According to DFT-r2SCAN, a neutral nitrogen vacancy defect (VN) in CNNb2 [#44] (32-atom supercell, referenced to the pure elements) has an E_f of 3.61 eV. At the PBE+D3(BJ) level, Pt4Se7Te [Cm] shows a formation energy per atom of -0.37 eV/atom. According to PBE0@PBE, a (0 0 1)-oriented GeO4Si surface [#4] (7.1 Å thick layer) has a theoretical E_g (direct) of 5.385 eV. According to MACE-MPA-0+D3(BJ) (machine-learned potential), SnGeSi4O12 [C2] has a formation energy per atom of -2.55 eV/atom. At the DFT-PBEsol level, a (1 0 0)-oriented As2Ga3Sb surface [#44] (8.2 Å thick layer) shows a theoretical E_g of 0.79 eV. According to HSEsol, C2SiZr [#156] has a theoretical maximum gap around the Fermi energy of 1.823 eV and a theoretical E_gap (HOMO-LUMO) of 1.823 eV. At the DFT-r2SCAN level, the (110) surface of ZrTiSi4 [F222] (8.5 Å film) shows a DOS near E_F (about ±0.2 eV) of 0.553 states/eV per atom. According to DFT-PBE, a substitutional germanium impurity at the boron site (GeB) in calcite-type scandium borate (1 in every 8 substituted) (remark: doubtful) has a largest local spin magnetic moment μ_spin of 0.339 μB. At the rev-vdW-DF2 level, a substitutional bismuth impurity at the tellurium site (BiTe) (site 1 of 4) in Mo3Se4Te4W [#156] (1 in every 16 substituted) shows a substitution energy E_sub of 1.29 eV. According to PBE+D3(BJ), a (1 0 0)-oriented Ga4Sr surface [#139] (6.6 Å thick layer) (remark: doubtful) has a DOS near E_F (about ±0.2 eV) of 0.563 states/eV per atom. At the DFT-PBEsol level, a neutral lithium-on-cadmium antisite (LiCd) in CdLi3 [#225] (lithium-rich, 32 atoms/cell) shows an E_f of 0.02 eV. At the DFT-r2SCAN level, Al2N5Sc2Y [#160] shows a unit cell dimension a of 3.132 angstrom and a cell length c of 38.08 angstrom. At the DFT-r2SCAN level, La4Mg3Zn [Im-3m] shows a polycrystalline longitudinal sound velocity of 3.720 km/s, an aggregate shear-wave velocity V_S of 2.154 km/s and a Debye temperature from elastic wave velocities of 228.9 K. At the DFT-PBEsol level, Si6Sn5Ge [Cm] shows a formation energy per atom of 0.10 eV/atom. According to PBE+D3, the (1 1 0) surface plane of stishovite (silica) (14.8 Å thick layer) (remark: doubtful: it includes the strain energy of another functional's geometry) has an E_surf of 1.63 J/m2. When SiO2 (phase not stated) is measured, the mean surface energy is 0.287 J/m² (surface free energy in vacuo). According to DFT-PBE, a neutral indium vacancy defect (VIn) (next to 1 N) in In6NP5 [#3] (24-atom simulation cell) has a largest local spin magnetic moment μ_spin of 0.355 μB. According to DFT-PBE, a neutral native vanadium interstitial in O3TiV [#148] (40-atom simulation cell) (remark: not the ground state; doubtful: the moment doesn't fit the electron count, so bands are partly filled on this k-mesh) has a theoretical E_gap (HOMO-LUMO) of 0.000 eV. According to RPBE, N3TiZr2 [#71] (remark: doubtful: it includes the strain energy of another functional's geometry) has a formation energy per atom of -1.70 eV/atom. At the DFT-PBE level, a sheet of MnFeSe2 [P-4m2] (2 layers) shows a magnetic moment per atom of 0.76 μ_B/atom. According to DFT-PBEsol, CdPbTe2 [#166] (remark: doubtful) has a DOS near E_F (about ±0.2 eV) of 0.124 states/eV per atom. According to DFT-r2SCAN, a neutral thorium vacancy defect (VTh) in Al2Au2Th [#129] (30-atom supercell, referenced to the pure elements) has an E_f of 4.15 eV. At the DFT-PBE level, a 2D sheet of S2Se2SnTi shows a DOS near E_F (about ±0.4 eV) of 0.262 states/eV per atom and an enthalpy of mixing from the two-dimensional end members TiSnS4 and TiSnSe4 of the same structure type of 0.345 meV atom⁻¹. According to LAK, a neutral Ge vacancy (site 1 of 4) in SnGe4STe4 [Cm] (30-atom cell, from the pure elements) (remark: doubtful: it includes the strain energy of another functional's geometry) has an E_f of 0.21 eV. According to DFT-PBEsol, SnS2 [Fd-3m] has a formation energy per atom of -0.44 eV/atom. Experimentally, SnS2 (P-3m1) has a formation enthalpy of -167 kJ/mol, or -0.577 eV/atom (298 K).